Computed values

La4Ru4Si3Ge (I4mm) was studied in DFT (r2SCAN), where its electronic DOS in a window of about ±0.4 eV centered on the Fermi energy equals 0.655 states/eV per atom, its largest normal-mode wavenumber at the simulation cell's Brillouin-zone center equals 353.1 cm⁻¹ and its excess enthalpy over a mechanical mixture of P4/nmm LaRuGe and P4/nmm LaRuSi equals 0.352 meV per atom. triclinic Ga4In2N2Sb3As (P1, no. 1) was studied in hybrid DFT (HSE06), where its electronic DOS in a window of about ±0.4 eV centered on the Fermi energy equals 0.032 states/eV per atom and its excess enthalpy over a mechanical mixture of Imm2 Ga2InNSb2 and Imm2 Ga2InNAs2 equals 13.20 meV per atom.